BaTe2 (I4/mcm, No. 140), Ba vacancy, at the chemical potential limit most favorable to the defect by r2SCAN+rVV10 with HSE06 band edges (remark: further charges may be stable) => formation energy for E_F in the middle of the band gap 0.47 eV